Calculated properties

With DFT (PBEsol), we obtain for monoclinic ordered SnS0.2Se0.2Te0.6 (Cm) a volume per atom of 28.4 Å^3/atom.

With PET-MAD-S 1.6+D3(BJ) (machine-learned potential), we obtain for monoclinic SbSeCl (C2/m) (+2% biaxial strain in the (100) plane) (remark: without LO-TO splitting) a highest optical phonon frequency at Γ of 224 cm^-1.

Calculations on rhombohedral LiNi2IO6 (R3) with DFT-LDA yield a theoretical VBM–CBM gap of 0.62 eV.

Calculations on tetragonal AgLaPt (P4/nmm) with BLYP yield a theoretical VBM–CBM gap of 0.00 eV.

With PET-OMAD-S+D3(BJ) (machine-learned potential), we obtain for Be2Hg2STe3 (Pmm2) (-2% biaxial strain in the (001) plane) (remark: without LO-TO splitting) a highest optical phonon frequency at Γ of 525 cm^-1.

With PBEsol+DMFT, we obtain for CaRu2P2 (Fmmm) a theoretical VBM–CBM gap of 0.00 eV.

Calculations on orthorhombic Au5Ag (Cmmm) (+1% uniaxial strain along [010]) with BEEF-vdW yield an average DOS within approximately ±0.2 eV of the Fermi level of 0.289 states/eV per atom, a strain energy E_s of 0.170 meV/atom and a uniaxial stress (tension positive) of 0.405 GPa.

With DFT (PBEsol), we obtain for orthorhombic MgRuSn (Pmmm) a speed of sound (shear waves, polycrystal) of 2.858 km/s and a Debye temperature (elastic) of 347.9 K.

Calculations on α-Ti (P63/mmc) (+1% uniaxial strain along [11-20], other dimensions held) with r2SCAN meta-GGA yield a theoretical VBM–CBM gap of 0.00 eV. In experiments on unstrained Ti (P63/mmc), the band gap is 0 eV (a metal, no gap).

With r2SCAN meta-GGA, we obtain for tetragonal InGa2Zn (P4/mmm) a lowest optical phonon frequency at Γ (imaginary shown as negative) of -45.47 cm^-1.

With HSE06 hybrid DFT, we obtain for trigonal ordered In0.25Ga0.75P0.5As0.5 (P3m1) (remark: without LO-TO splitting) a highest optical phonon frequency at Γ of 372 cm^-1.

With SCAN+rVV10, we obtain for FeN (I4/mmm) a magnetization M of 0.00 μB per atom.

Calculations on cubic Ti3SnO8 (P-43m) (on the lattice of Zr3SnO8) with r2SCAN meta-GGA (remark: without LO-TO splitting) yield a highest optical phonon frequency at Γ of 672 cm^-1.

Calculations on triclinic In2Si2S3O3 (P1) (+2% uniaxial strain along [001], other dimensions held) with PET-MAD-S 1.6 (machine-learned potential) (remark: without LO-TO splitting) yield a highest optical phonon frequency at Γ of 830 cm^-1.

With r2SCAN+SOC, we obtain for hexagonal HfNbN2 (P-6m2) (1 + 1 superlattice) an average DOS within approximately ±0.4 eV of the Fermi level of 0.345 states/eV per atom.

Calculations on tetragonal Ta2W2Al (I4/mmm) (on the lattice of Ta2W2Cu) with PET-OMat-S (machine-learned potential) (remark: without LO-TO splitting) yield a highest optical phonon frequency at Γ of 324 cm^-1.